DFT results

[GGA-PBE] LuScP2 in P4/mmm: a = 3.833 angstrom, length of lattice vector c = 5.420 angstrom, density ρ = 5.879 g/cm^3, ⟨dNN⟩ = 2.710 angstrom, separation of the closest pair of atoms = 2.710 angstrom
[PBE+D3(BJ)] HfSnS2Se2 in C2/m, sheet, 1 layer: work function φ = 5.87 eV
[GGA-PBEsol] Al₂Ta₃TiC₂ in P3m1, neutral Ta-site vacancy (V_Ta) (site 2 of 3), 32 atoms per supercell: electronic DOS in a window of about ±0.4 eV centered on the Fermi energy = 0.351 states/eV per atom
[GGA-PBEsol] Ti₃TaSi₄ in Pmmm, neutral Si-site vacancy (V_Si) (site 1 of 2), 32-atom host supercell, chemical potentials taken from the elemental phases (remark: doubtful: it includes the strain energy of another functional's geometry): defect formation enthalpy ΔHf = 2.48 eV
[HSE06@PBE] ZnCdSe₂ in R3m, (112̄0) facet, slab thickness = 6.3 Å: valence band maximum below the vacuum level = 6.30 eV
[GGA-PBEsol] pyrite-type iridium disulfide: a = 5.672 angstrom, density ρ = 9.329 g/cm^3, ⟨dNN⟩ = 2.341 angstrom, separation of the closest pair of atoms = 2.341 angstrom [observed: IrS2 (Pnma): density = 8.43 g/cm³ (298 K)]
[GGA-PBE] TaNbC2 in P-6m2, (11-20) surface, 7.4 Å film: electronic DOS in a window of about ±0.2 eV centered on the Fermi energy = 0.536 states/eV per atom
[rVV10] chromium sulfide bromide (CrSBr) in Pmmn, freestanding sheet, 2-layer: largest single-site spin moment (m_max) = 2.694 Bohr magnetons